Computed values

Ag3PSe4 (space group Pmn2_1) by r²SCAN → lattice parameter a 7.962 angstrom, cell length b 7.340 angstrom, lattice parameter c 6.675 angstrom, density 5.708 g/cm^3, mean nearest-neighbour distance 2.375 angstrom, shortest nearest-neighbor distance 2.225 angstrom
Al3Ru4B2 (space group P4/mmm) by r²SCAN → lattice parameter a 8.481 angstrom, lattice parameter c 2.929 angstrom
InY2CaN (space group P4/mmm), Ca-site Hf, with 25% hafnium by r²SCAN → lattice parameter a 4.807 angstrom, lattice parameter c 4.765 angstrom, mean dopant-site bond length (CN = 2) 2.189 angstrom, relative change in volume per atom -2.492 %
RuO2 (space group Pa-3), Se substituting for O, 1 in 32 by r²SCAN → lattice parameter a 4.883 angstrom, mean dopant-site bond length (CN = 3) 2.162 angstrom, relative change in volume per atom 2.796 %
Cu3IrMg2 (space group R-3m) by r²SCAN → lattice parameter a 4.820 angstrom, lattice parameter c 12.95 angstrom
AuSb (space group R-3m) by r²SCAN → lattice parameter a 4.118 angstrom, lattice parameter c 19.21 angstrom, density 11.26 g/cm^3, mean nearest-neighbour distance 2.746 angstrom, shortest nearest-neighbor distance 2.746 angstrom
CrScS3 (space group R-3) by r²SCAN → lattice parameter a 6.246 angstrom, lattice parameter c 16.94 angstrom
A15 PtCr3, Pt-site Re, with 12.5% rhenium by r²SCAN → lattice parameter a 4.638 angstrom, mean dopant-site bond length (CN = 12) 2.561 angstrom, relative change in volume per atom 0.117 %
Al3Cu2Ba (space group Cmcm) by r²SCAN → lattice parameter a 10.89 angstrom, cell length b 8.105 angstrom, lattice parameter c 5.186 angstrom
Pb6S5Se (space group C2/m) by HSE → lattice parameter a 7.348 angstrom, cell length b 12.73 angstrom, lattice parameter c 7.352 angstrom, density 7.591 g/cm^3, mean nearest-neighbour distance 2.975 angstrom, average bond length from Se to its 6 closest atoms 3.050 angstrom
GaAl6N3P4 (space group R3m) by r²SCAN → lattice parameter a 3.545 angstrom, lattice parameter c 61.80 angstrom
IrTi2WO8 (space group Cmm2), O-site F (site 2 of 4), with 3.12% fluorine by r²SCAN → lattice parameter a 6.648 angstrom, cell length b 6.660 angstrom, lattice parameter c 5.848 angstrom, mean dopant-site bond length (CN = 3) 2.112 angstrom, relative change in volume per atom 0.446 %
LiSbS (space group P2_1/m), S-site Bi, 1 in every 8 substituted by r²SCAN → lattice parameter a 4.594 angstrom, cell length b 4.389 angstrom, lattice parameter c 7.281 angstrom, mean dopant-site bond length (CN = 5) 2.857 angstrom, relative change in volume per atom 4.159 %
CdCN2 (space group R-3m), Ge substituting for N, 12.5% Ge by r²SCAN → lattice parameter a 3.776 angstrom, lattice parameter c 14.90 angstrom, average distance from the impurity site to its closest neighbour 1.836 angstrom, relative change in volume per atom 16.06 %
Ir5VNb4 (space group P4/mmm) by r²SCAN → lattice parameter a 2.845 angstrom, lattice parameter c 19.02 angstrom, density 14.93 g/cm^3, mean nearest-neighbour distance 2.737 angstrom, shortest nearest-neighbor distance 2.607 angstrom
Ga4As3Bi (space group C2), Ga-site Al (next to 2 As and 2 Bi), 1 in every 24 substituted by r²SCAN → lattice parameter a 8.273 angstrom, cell length b 11.73 angstrom, lattice parameter c 4.116 angstrom, mean dopant-site bond length (CN = 4) 2.543 angstrom, relative change in volume per atom 0.045 %